Calculated properties

r2SCAN gives F12Li2Ni3 (space group P312) a density of 4.18 g/cm³, an energy above competing phases of 39 meV/atom and a cohesive energy of 3.80 eV/atom.

r2SCAN+D4 gives Cl3GeH (space group P21/c) a density of 2.33 g/cm³ and an energy above competing phases of 5 meV/atom.

r2SCAN+D4 gives Cl2NbS2 (space group C2/m) a density of 3.44 g/cm³ and an energy above competing phases of -56 meV/atom. In the lab, Cl2NbS2 (C2/m) shows a density of 3.45 g/cm³ (monoclinic, X-ray density).

r2SCAN predicts that CoZn (space group P4/mmm) has a density of 8.55 g/cm³, a cohesive energy of 3.09 eV/atom and a states at Fermi level of 0.349 per eV per atom.

PBE predicts that Ag4Lu (space group I4/m) has a density of 10.48 g/cm³, an energy above competing phases of -17 meV/atom, a cohesive energy of 3.07 eV/atom and a states at Fermi level of 0.34 per eV per atom.

PBE gives Cu10Ir7W3 (space group P4/mmm) (no spin) a density of 15.59 g/cm³, a cohesive energy of 5.65 eV/atom and a states at Fermi level of 0.60 per eV per atom.

r2SCAN gives CdGdPd2 (space group Fm-3m) a density of 10.31 g/cm³, an energy above competing phases of 22 meV/atom, a cohesive energy of 4.02 eV/atom and a states at Fermi level of 0.49 per eV per atom.

PBE predicts that GaHf4S4Se4 (space group F-43m) has a density of 6.58 g/cm³, an energy above competing phases of 82 meV/atom, a cohesive energy of 5.19 eV/atom and a states at Fermi level of 0.45 per eV per atom.

r2SCAN gives GdMg4Cu2Au2 (space group I4/mmm) a density of 7.84 g/cm³, an energy above competing phases of 109 meV/atom, a cohesive energy of 3.17 eV/atom and a states at Fermi level of 0.40 per eV per atom.

r2SCAN+rVV10 predicts that MnS2 (manganese disulphide) (space group R-3m) has a density of 3.54 g/cm³ and a cohesive energy of 4.00 eV/atom. As measured, MnS2 (hauerite, Pa-3) has a density of 3.46 g/cm³ (specific gravity).

r2SCAN gives Li6N3Ni (space group P2) a density of 2.04 g/cm³ and a cohesive energy of 3.16 eV/atom.

r2SCAN+U predicts that CrFeO3 (space group C2/m) has a density of 4.79 g/cm³ and an energy above competing phases of 38 meV/atom. In experiments on CrFeO3 (R-3c), the density is 5 g/cm³.

r2SCAN+U predicts that Ba4Fe4O11Zn (space group I-4) has a density of 5.29 g/cm³.

r2SCAN gives Tl2SrCr2O8 (space group R-3m) a density of 5.89 g/cm³, an energy above competing phases of 2 meV/atom and a cohesive energy of 4.75 eV/atom.

r2SCAN predicts that C2NU4 (space group R-3m) has a density of 15.00 g/cm³, a cohesive energy of 6.59 eV/atom and a states at Fermi level of 1.105 per eV per atom.

PBE predicts that Cs5Pt4Tl (space group I-4) has a density of 6.66 g/cm³, an energy above competing phases of 205 meV/atom and a cohesive energy of 2.62 eV/atom.

r2SCAN+U gives B2MnO6Si (space group R-3) a density of 3.84 g/cm³ and an energy above competing phases of 59 meV/atom.

r2SCAN+D4 gives NbI3Br (space group Cmc21) a density of 5.15 g/cm³ and an energy above competing phases of 6 meV/atom.

r2SCAN predicts that LiO3 (lithium ozonide) (space group Cmc21) has a density of 2.09 g/cm³, an energy above competing phases of 123 meV/atom and a cohesive energy of 3.18 eV/atom.

r2SCAN predicts that ordered AgBr0.5Cl1.5 (space group R-3m) has a density of 4.41 g/cm³, an energy above competing phases of 54 meV/atom and a cohesive energy of 2.28 eV/atom.

PBE predicts that Rb3Se4Ta (space group R3c) has a density of 4.15 g/cm³, an energy above competing phases of -197 meV/atom and a cohesive energy of 3.75 eV/atom.

PBE predicts that Cs3TaTe4 (space group Cmc21) has a density of 4.46 g/cm³ and a cohesive energy of 3.33 eV/atom.

r2SCAN gives AlIrSi (space group C2/m) a density of 9.19 g/cm³, a cohesive energy of 5.63 eV/atom and a states at Fermi level of 0.322 per eV per atom.

PBE predicts that Cs2Na2Te (space group P63/mmc) has a density of 2.54 g/cm³, an energy above competing phases of 92 meV/atom, a cohesive energy of 1.74 eV/atom and a states at Fermi level of 0.32 per eV per atom.

r2SCAN gives GeMn2Ni4Sn (space group R-3m) a density of 8.67 g/cm³, a cohesive energy of 4.29 eV/atom and a states at Fermi level of 0.51 per eV per atom.

r2SCAN predicts that CdLi2Si (space group R-3m) has a density of 4.02 g/cm³, an energy above competing phases of 37 meV/atom, a cohesive energy of 2.43 eV/atom and a states at Fermi level of 0.08 per eV per atom.

PBE predicts that ScIr3B2 (space group P-62m) has a density of 13.34 g/cm³, an energy above competing phases of 99 meV/atom, a cohesive energy of 7.00 eV/atom and a states at Fermi level of 0.08 per eV per atom.

PBE predicts that C14 Mn2Ti has a density of 6.92 g/cm³, an energy above competing phases of -59 meV/atom, a cohesive energy of 4.62 eV/atom and a states at Fermi level of 1.42 per eV per atom.

PBE predicts that Ba2F13Lu3 (space group Cm) has a density of 5.76 g/cm³, an energy above competing phases of 52 meV/atom and a cohesive energy of 5.69 eV/atom.

r2SCAN predicts that MgO6Sr2Te (space group C2/m) has a density of 5.65 g/cm³, an energy above competing phases of -64 meV/atom and a cohesive energy of 5.01 eV/atom.

r2SCAN predicts that Cl3HgRb (space group P4/mbm) has a density of 4.51 g/cm³, an energy above competing phases of 27 meV/atom and a cohesive energy of 2.41 eV/atom.

r2SCAN gives B3Os2Th (space group Cmmm) a density of 14.64 g/cm³, an energy above competing phases of 447 meV/atom, a cohesive energy of 6.92 eV/atom and a states at Fermi level of 0.28 per eV per atom.